Calculated properties

Task: estimate the GGA-PBEsol result for EuZn₃In (No. 107).
Answer: density 7.543 g/cm³, mean distance to the nearest neighbour 2.682 Å, lattice constant a 4.307 Å, lattice constant c 10.99 Å and mean distance from the Eu site to its 18 nearest neighbours 3.491 Å